First-principles data

We ran PBE+D3(BJ) on an atomically thin sheet of rhombohedral NiClI (R3m, No. 160) (3 layers) and found that its cleaving energy is 0.33 J/m².
When a sheet of tetragonal FeTe (P4/nmm) (2 layers) is calculated with PBE+D3(BJ), the cleaving energy is 0.62 J/m².
We ran MACE-MPA-0+D3(BJ) (machine-learned potential) on an atomically thin sheet of rhombohedral Sb$_2$Te$_3$ (R$\bar{3}$m, No. 166) (3 layers) and found that its cleaving energy is 0.51 J/m².
We ran PBE+D3(BJ) on an atomically thin sheet of trigonal AlScO$_3$ (P3m1, No. 156) (4 layers) and found that its cleaving energy is 1.78 J/m².
When an atomically thin sheet of monoclinic CuBr$_2$ (C2/m, No. 12) (2 layers) is calculated with PBE+D3(BJ), the cleaving energy is 0.29 J/m².
We ran PBE+D3(BJ) on an atomically thin sheet of monoclinic HfZrAs$_2$Br$_2$ (P2/m, No. 10) (2 layers) and found that its cleaving energy is 0.47 J/m².
We ran MACE-MPA-0+D3(BJ) (machine-learned potential) on an atomically thin sheet of hexagonal InS (P6$_3$/mmc, No. 194) (2 layers) and found that its cleaving energy is 0.33 J/m².
We ran PBE+D3(BJ) on a sheet of PdPtAsI (R3m) (1 layer) and found that its cleaving energy is 0.78 J/m².